Simulation summary

At the r2SCANh level, Y7NiNb8O32 (space group P1) shows a calculated bandgap of 1.59 eV.

According to r2SCAN, a neutral Ga vacancy in zinc-blende GaP (space group F-43m) has a ΔM_tot per vacancy of 1.95 μB.

According to r2SCAN+rVV10, the (01-18) facet of SrPb3S4 (space group R-3m) has an electron affinity E_ea calculated with a semilocal XC functional of 3.10 eV and an ionisation potential from a semi-local functional of 4.28 eV.

At the r2SCAN level, Lu2OsIr3 (space group P6_3/mmc) shows an rms group velocity of electrons at the Fermi energy of 3.23 10⁵ m/s, an ω_p (E ∥ a) of 3.13 eV, a plasma frequency along the b axis of 3.13 eV and a c-axis plasma energy ħω_p of 4.51 eV.

According to r2SCAN, Al_i in Zr3Ta2C5 (space group R-3m) has an interstitial aluminum binding energy of -5.96 eV, a single-Al insertion potential of -1.99 V, a volume occupied by a single inserted Al atom of 19.9 Å³ and a ΔM_tot of the cell on adding one Al atom of 0.00 μB.

At the r2SCAN level, RbNa3Li12Si4O16 (space group I4/m) shows a cell volume per atom of 10.3 Å^3/atom.

According to r2SCAN+rVV10, Hf4CdGa10Al (space group P4mm) has a net magnetic moment μ of 0.00 μB per atom.

According to r2SCAN, HfPtGe (space group Pnma) has a modulus of rigidity (G) of 87 GPa and an elastic modulus of 227 GPa.

At the r2SCAN level, Sr5Ge2N6 (space group C2/c) shows a net magnetic moment μ of 0.00 μB per atom.

At the HSE06 level, Cu2ZnGeTe4 (space group I-42m) shows a net magnetic moment μ of 0.00 μB per atom.

According to r2SCAN, Mn5Co3 (space group Im-3m) has a modulus of rigidity (G) of 101 GPa and an elastic modulus of 247 GPa.

According to r2SCAN, the (100) facet of CaNb3O6 (space group Immm) has a specific surface energy of 0.83 J/m2.

According to r2SCANh, La11In8Ga12HfO48 (space group F222) (no spin) has a cell volume per atom of 13.4 Å^3/atom.

According to r2SCAN, Na5P3O10·6H2O (space group P-1) has a net magnetic moment μ of 0.00 μB per atom.

At the r2SCAN level, Zr2TaOs5B2 (space group P4/mbm) shows an enthalpy of formation of -0.62 eV/atom.

According to RPBE, the (101) surface of HoPtGe (space group Pnma) has a RPBE-calculated hydrogen adsorption energy ΔE_H* of -0.33 eV, a RPBE-calculated sulfur adsorption energy ΔE_S* of -1.82 eV and a ΔE_H* − ΔE_S* (RPBE) of 1.48 eV.